Calculated properties

- CsCl2 (110) surface in No. 139, t_film = 10.0 Å: HSE12s ionization potential 6.86 eV
- RbK2TiCl6 in R-3: LDA total magnetic moment per atom 0.10 Bohr magnetons per atom
- Mg2Y3In (10-10) surface in No. 164, t_film = 9.1 Å: r2SCAN+SOC density of states within about 0.2 eV of the Fermi energy 1.107 states/eV per atom
- Fr4HfTe4 in No. 121: PBEsol bulk modulus B 13 GPa
- CoNiCuAl3 (110) surface in No. 99, t_film = 6.1 Å: SOGGA density of states within about 0.2 eV of the Fermi energy 0.584 states/eV per atom, spin polarisation in the vicinity of the Fermi level -15.07 %
- AgGaSeS in Pc: PBEsol hole effective mass (harmonic mean over directions) 0.267 m₀, polycrystalline shear modulus in the Voigt-Reuss-Hill approximation 20.32 GPa, Hill-averaged Young's modulus 55.20 GPa, highest zone-center phonon frequency of the computed cell 347.4 cm^-1, excess enthalpy over a mechanical mixture of Pna21 AgGaS2 and Pna21 AgGaSe2 3.572 meV/atom, isotropic Poisson ratio (VRH) 0.358
- PBr5 (001) surface in No. 57, t_film = 8.4 Å: r2SCAN theoretical lowest direct band-gap energy E_dir 2.008 eV
- Ti2Ir9Ni in No. 123: PBEsol density of states within about 0.4 eV of the Fermi energy 0.933 states/eV per atom